DFT results

- the reaction H2O* → OH* + H* on Mo(321) precovered with 7.2 Cl per nm², 1.11 nm² cell: harmonic transition-state theory on r²SCAN+rVV10//rev-vdW-DF2 (remark: the same calculation in rev-vdW-DF2 missed its lab check on clean surfaces' barriers; any barrier to entering the layer is left out) log10 of the probability of reaction per impinging gas molecule at 300 °C, provided the layer does not block it 0.0